Computed values

compound & space group & case & theory & onset energy of strong light absorption (abs. coeff. 10/μm) [eV] & reflectance (589 nm) [%] & real refractive index (589 nm) & extinction coefficient at 589 nm & real refractive index (193 nm) & extinction coefficient at 193 nm \\
\hline
trigonal PbHgZn$_2$Te$_4$ & P3m1 & - & r2SCAN & 1.550 & 30.02 & 3.332 & 0.528 & 1.352 & 2.176 \\
LiAgCrO4 & I-4 & +3.6% uniaxial strain along [001] & RS-DDH & 4.167 & 12.13 & 2.069 & 0.000 & 1.922 & 1.126 \\